First-principles data

TaVO<sub>5</sub> [P-1, No. 2] was studied in BEEF-vdW, where its energy relative to the composition-weighted average of Ta<sub>2</sub>O<sub>5</sub> and V<sub>2</sub>O<sub>5</sub> in their C2/c forms equals 21.58 meV/atom.